When a Zn atom (bonded to 4 O; 3.43 Å from the defect) at interstitial H (charge -1; as a hydroxyl; nearest metals Zn at 2.5 Å, Zn at 2.7 Å, In at 2.8 Å, Zn at 2.8 Å and In at 3.1 Å) in amorphous In-Zn oxide (In:Zn = 1:2) is calculated with r2SCAN (remark: such values missed their lab check; a learned potential made the glass; it may ionize in a larger cell; metals trap two of the electrons, and in HSE06 such forms are almost never as stable as charge +1; includes a lasting rearrangement of the glass), the ⁶⁷Zn C_Q is 21.4 MHz and the quadrupolar asymmetry parameter ηQ is 0.46.